bare Rh(111), surface Rh atom (bonded to 9 Rh, and to Ru of the adsorbate; level with the adsorbate-free surface's top heavy atom) beside intact adsorbed RuO4, coverage 1.01 per nm²
functional: r2SCAN on r2SCAN+rVV10 geometries
remark: partly dissociated, with a bond stretched by over 18%; at best metastable, as a reacted form is lower
initial-state Bader charge of Rh (no core hole): -0.04 e
final-state Bader charge of Rh, including the core-hole charge: -0.16 e